Computed values

1. rhombohedral ZnIn₂Mo₃N₆ (space group R3m): r2SCAN+rVV10 volume 12.0 Å³/atom
2. hexagonal Be₂Al (space group P6₃/mmc): DFT (r2SCAN) volume 10.3 Å³/atom
3. tetragonal ZnGa₃Al₄ (space group P4/mmm): DFT (r2SCAN) volume 16.2 Å³/atom
4. rhombohedral La₂SbTe (space group R-3m): r2SCAN+rVV10 volume 34.4 Å³/atom